Formula	System	Functional	Remark	Result
SiBrI3 adsorbed on Si-terminated C54-TiSi2(111)	-	optB88-vdW//rev-vdW-DF2	the same calculation in rev-vdW-DF2 missed its lab check on binding energies	ΔG of adsorption at 200 °C and a pressure of 10 Pa, harmonic adsorbate model 0.52 eV; ΔG of adsorption at 300 °C and a pressure of 10 Pa, harmonic adsorbate model 0.79 eV; ΔG of adsorption at 400 °C and a pressure of 10 Pa, harmonic adsorbate model 1.06 eV
ionization of aqueous C<sub>4</sub>H<sub>6</sub>O<sub>4</sub> to C<sub>4</sub>H<sub>5</sub>O<sub>4</sub>⁻ and H⁺	ligand, in any protonation state: succinate	DLPNO-CCSD(T)/CBS//B3LYP-D4 plus ωB97M-V/SMD solvation with no outer waters and a literature proton hydration energy	the same calculation in ωB97M-V/SMD missed its lab check; the method's mean absolute error on like measurements is 3.2 log units	dissociation constant (pKa, 25 °C) 8.1
Cu_n cluster (n = 6) adsorbed on a 1T-phase SnS<sub>2</sub> monolayer	without surface reaction	PBEsol	the same calculation in r2SCAN+rVV10 missed its lab check; a larger cell may hold a lower, longer shape; rests on an intact structure that is metastable against reacting with the surface; the flat form isn't level	energy of the heaped or upright form less the flat-lying form -0.42 eV
reaction Ni(CH2CHCH2)(Cp)* → Ni(CH2CHCH)(Cp)* + H* on Ni/Si-terminated NiSi(111)	-	harmonic transition-state theory on rev-vdW-DF2	this method missed its lab check on barriers	log10 of the forward rate coefficient in s⁻¹ at 200 °C 1.3; log10 of the forward rate coefficient in s⁻¹ at 300 °C 3.4; log10 of the forward rate coefficient in s⁻¹ at 400 °C 4.8; log10 of the reverse rate coefficient in s⁻¹ per surface site at 300 °C, for unit coverages of the reacting species -11.5; reactive sticking coefficient at 300 °C (log10) 0.0
reaction CoH(PF3)4(g) + 1/2 Si2Cl6(g) + H2(g) → CoSi(s) + 4 PF3(g) + 3 HCl(g)	-	RPBE//rev-vdW-DF2	this method missed its lab check, putting depositions too far uphill	electronic contribution to the reaction energy 2.33 eV; reaction free energy at 200 °C with each gas at 1 bar -1.29 eV; reaction free energy at 300 °C with each gas at 1 bar -1.99 eV; reaction free energy at 400 °C with each gas at 1 bar -2.67 eV
BMe3 adsorbed on Ir(111), with a quarter layer of O in fcc hollows (2×2)	non-dissociative adsorption, θ = 0.98 nm⁻²	rev-vdW-DF2	-	shortest B_ads–O_surf bond distance 1.65 Å
O-modified H:Si<sub>0.5</sub>Ge<sub>0.5</sub>(100)-(2×1) (19.6 O adsorbed per nm², initially one H per dimer atom)	reaction O(g) → O(surface), surface area of 1.23 nm² per cell	r2SCAN+rVV10	this method missed its lab check on metals; a rebuilt layer, which a real surface needn't reach; one random arrangement of the alloy	ΔE<sub>r</sub> averaged over coverage from 0 to this value -6.61 eV
gas-phase dissociation SiMe2(NEt2) → SiMe(NEt2) + CH3	-	ωB97M-V//ωB97X-D3(BJ)	not checked against measurements	energy required to break the bond at T = 0 K 1.95 eV
oxygen interstitial (O_i) in amorphous In-Ga oxide with In:Ga = 2:1	site hosting a peroxo group at defect charge 0, one O bound to two In (2.12, 2.19 Å) and the other to three In (2.22, 2.25, 2.35 Å)	HISS	a learned potential made the glass; not checked against measurements, and a related check on crystals missed; a single hole may be bound too weakly; one site in one model	correlation energy U -1.75 eV
V–Sb pair (neutral atoms, isolated)	lowest-lying state found, measured from the free-atom dissociation limit	scalar-relativistic r2SCAN	not checked against measurements	interaction energy ΔE<sub>int</sub> at 0.25 Å 11839.6 eV; interaction energy ΔE<sub>int</sub> at 0.3 Å 7616.3 eV; interaction energy ΔE<sub>int</sub> at 0.35 Å 5135.7 eV; interaction energy ΔE<sub>int</sub> at 0.4 Å 3599.3 eV; interaction energy ΔE<sub>int</sub> at 0.45 Å 2610.6 eV; interaction energy ΔE<sub>int</sub> at 0.5 Å 1934.9 eV
Na-In co-doped wurtzite ZnO with 4.17% Na and 4.17% In on the cation sites	0 GPa, Zn<sub>44</sub>Na<sub>2</sub>In<sub>2</sub>O<sub>48</sub> quasirandom supercell, single configuration	r2SCAN+rVV10	-	volume per cation site 23.91 Å3; lattice parameter ratio c/a 1.603; average internal parameter u 0.3815
amorphous In-Ga-Zn oxide (In:Ga:Zn = 1:1:4)	In atom (bonded to 6 O; 3.98 Å from the defect) at interstitial H (charge +1; as a hydroxyl; nearest metals Zn at 2.3 Å, Ga at 2.5 Å, Zn at 2.5 Å, In at 2.6 Å and Zn at 2.9 Å)	HSE06 on r2SCAN geometries	such values missed their lab check, which had only other elements; a learned potential made the glass; includes a lasting rearrangement of the glass	¹¹⁵In C_Q -360 MHz